Calculated properties

compound, space group, case, functional, remark, ΔHf [eV atom⁻¹]
Pd2AuAgZn2, P-6m2, -, rSCAN, doubtful: it includes the strain energy of another functional's geometry, -0.28
Ba2LaAg3O6, P4/mmm, -, MACE-MPA-0 (machine-learned potential), -, -1.72
TiNi2Al, Fm-3m, -, PBE, -, -0.62
PdZrP2, P4/nmm, -, PBE, -, -0.84
PdAuSn8, C222, -, PBEsol, doubtful: it includes the strain energy of another functional's geometry, -0.21
HfZr2N3, P-6m2, -, PET-OMat-S (machine-learned potential), -, -1.77
BaAl2ZrO6, R32, -, r2SCAN, doubtful: it includes the strain energy of another functional's geometry, -3.18
Ti2Ta2Ir5Ni, P4mm, -, r2SCAN, doubtful: it includes the strain energy of another functional's geometry, -0.59
B6N5P, Amm2, -, PET-OMAD-S (machine-learned potential), doubtful: it includes the strain energy of another functional's geometry, -0.83
Ge2Ga2Te5, P-3m1, -, rev-vdW-DF2, -, -0.13
MgZnO2, P3m1, P3m1 order with 17% unlike pairs, PBEsol, doubtful: it includes the strain energy of another functional's geometry, -2.05
ordered Ga0.875Al0.125Sb, Pmm2, -, r2SCAN, doubtful: it includes the strain energy of another functional's geometry, -0.25
MgPt3N3F3, Pm, -, PET-MAD-S 1.6 (machine-learned potential), -, -0.56
CuSbTe2, Pmn2_1, -, PBE+D3(BJ), -, 0.09
YTe2I2, -, 2D form, SevenNet-l3i5+D3(BJ) (machine-learned potential), -, -1.00
NbSiC2, P63mc, -, PW91, doubtful: it includes the strain energy of another functional's geometry, 0.08
ZrSi7C4Ge4, P3m1, -, PET-MAD-S 1.6 (machine-learned potential), doubtful: it includes the strain energy of another functional's geometry, 0.19
PrCr4Al8, I4/mmm, -, PBE, -, -0.19
Be2TiGeO6, R3, -, PBE, -, -2.28
MnFeNi6, P4/mmm, -, PBE, -, -0.11
Mg2Co5NiB2, P4/mbm, -, PBE, -, -0.15
Ca2AuAlO4, P4/mmm, -, PBE, -, -1.86
CrMnP, P4/nmm, -, PET-OMat-S (machine-learned potential), -, -0.46
ordered Ta0.5Nb0.5VO5, Pm, -, PBE, -, -2.51